With HSE06+D3(BJ), we obtain for AsS2 [C2/m] a calculated band gap of 1.61 eV.
With HSE06, we obtain for rhombohedral In₂PSb [#160] a volume of 30.2 Å³/atom.